Computed values

r²SCAN run on ZrO₂ in the antipolar orthorhombic phase, space group Pbca (No. 61), on a (111) polar-phase template at +1% epitaxial strain, each phase in its own minimum-energy orientation (remark: not checked against measurements) finished: theoretical VBM–CBM gap = 4.25 eV
HSE06 on r²SCAN+rVV10 geometries run on HfO₂:Ce in the polar orthorhombic phase at 12.5% cation substitution, the dopants filling adjacent (010) cation planes in turn, zero stress, Hf₂₈Ce₄O₆₄ supercell, homogeneous switching with the polar and spacer layers exchanging roles (remark: another path to the same state is lower) finished: theoretical VBM–CBM gap (at the transition state) = 4.02 eV
HSE06 run on P42/nmc tetragonal Hf₀.₅Zr₀.₅O₂, Mn on 9.38% of cation sites, compensating O vacancies on 4.69% of O sites, zero external stress, random alloy modelled by one Zr₁₅Hf₁₄Mn₃O₆₁ SQS (remark: not checked against measurements; the tetragonal cell is distorted, and is tetragonal only on average) finished: theoretical VBM–CBM gap (counting any defect levels) = 3.98 eV
r²SCAN+rVV10 run on wurtzite GaN co-doped with Zn (8.33% of cation sites) and Ti (8.33% of cation sites), (0001) growth plane, 0% biaxial strain, disorder represented by a single quasi-random Ga₄₀Zn₄Ti₄N₄₈ supercell (remark: the same calculation in HSE06 missed its lab check) finished: theoretical VBM–CBM gap (counting any defect levels) = 1.88 eV
HSE06 on r²SCAN+rVV10 geometries run on perovskite SrTiO3 with 1 Zr for Ti in 4 formula units, (111) film at +2% biaxial strain, space group P1 (remark: not checked against measurements; for one orientation of the dopants) finished: theoretical VBM–CBM gap = 4.03 eV
LDA run on 5-layer stack of BN in Ab Bc Ab Ba Ab stacking, site letters run upward through the stack, cations lowercase and anions uppercase (remark: not checked against measurements) finished: theoretical VBM–CBM gap = 4.13 eV
HSE06 on r²SCAN+rVV10 geometries run on polar orthorhombic (Pca21) Hf0.5Zr0.5O2 with Ce on 6.25% of the cation sites, (111) film at +3% biaxial strain, one quasi-random Hf15Zr15Ce2O64 cell, uniform polarization reversal with oxygen crossing the cation planes, through Pbcm finished: theoretical VBM–CBM gap (at the transition state) = 3.73 eV
HSE06 on r²SCAN+rVV10 geometries run on La–Si co-doped polar o-phase ZrO₂ (Pca2_1) with La on 12.5% and Si on 6.25% of cation sites, compensated by vacancies on 3.12% of O sites, zero external stress, random alloy modelled by one Zr₂₆La₄Si₂O₆₂ SQS (remark: not checked against measurements; the polar phase is strongly distorted) finished: theoretical VBM–CBM gap (counting any defect levels) = 5.24 eV